1. Ca₃Mg₅Si₈O₂₄(100) slab (No. 1): r2SCAN meta-GGA (remark: perhaps lowered by a distortion) surface energy 1.33 J m⁻²
2. Zn₃TeS₂(101) slab (No. 9): r2SCAN meta-GGA surface energy 0.41 J m⁻²
3. Ba₃Zn₂Ga₄(10-16) slab (No. 187): r2SCAN+rVV10 surface energy 0.76 J m⁻²
4. Sc₂Zr₂Co₂In₅(10-1) slab (No. 10): r2SCAN meta-GGA surface energy 1.10 J m⁻²